DFT results

## ScGe3O6H3 in R3m, at 1.5 GPa
PET-OMAD-S (machine-learned potential) results
volume: 13 Å³/atom

## FeRu3 in I4/mmm
r2SCAN meta-GGA results
volume: 13 Å³/atom

## Gd2CN2O2 in P-3m1
HSE06 hybrid DFT results
hole mass (harmonic mean over directions): 2.878 m_e
largest spin moment on one atom: 6.924 μB

## FeMn3Pd3 in P1
TASK results
theoretical band gap: 0.0 eV

## Ag2LiSbSe4 in I-42m
HSEsol results
electron effective mass: 0.16 m_e

## Ag2SiTe3 in Cm, +2.25% shear strain between [100] and [010]
HSE06 hybrid DFT results
theoretical band gap: 0.0 eV

## Mo4GaTe4Se4 in F-43m
HSE06 hybrid DFT results
theoretical band gap: 0.0 eV

## Fe12Ga2SiGe in I4/mmm, no spin
GGA-PBEsol results
density of states within about 0.4 eV of the Fermi level: 1.786 states/eV per atom
energy relative to the ferromagnetic start: 218.3 meV per Fe atom

## CuAgAl2Te4 in Aem2
vdW-DF3-opt1 results
remark: doubtful: it includes the strain energy of another functional's geometry
energy relative to the I-4 order: 35.52 meV/atom

## Hf4C3Se in Cmmm
GGA-PBEsol results
elastic Debye temperature: 458.2 K

## Ni2CuGa in P4/mmm
HSE06 hybrid DFT results
elastic constant C33: 214.1 GPa
elastic constant C44: 117.0 GPa
Poisson's ratio (Hill average): 0.317
longitudinal speed of sound in a polycrystal: 5.449 km/s
transverse speed of sound in a polycrystal: 2.820 km/s
elastic Debye temperature: 416.8 K

## WS3 in Pbcn, at 1 GPa
rev-vdW-DF2 results
lattice constant a: 8.255 Å
lattice constant b: 10.92 Å
lattice constant c: 8.251 Å
density: 5.003 g/cm³
mean distance to the nearest neighbour: 2.210 Å
shortest distance from S to its first shell of neighbours: 2.122 Å